crystal & space group & system & method & on-site force constant along the stiffest axis (all other atoms fixed) [eV/Å²] & on-site force constant along the intermediate principal axis (all other atoms fixed) [eV/Å²] & minimum principal value of the onsite force-constant tensor Φ$_{ii}$ (all other atoms clamped) [eV/Å²] \\
\hline
α-Al2O3 & R-3c & Hf on Al's site next to Si on Al's site, charge 0, C3 symmetry, atom: the defect's Si, with 3 O as neighbours & r2SCAN meta-GGA & 30.3 & 29.2 & 29.2 \\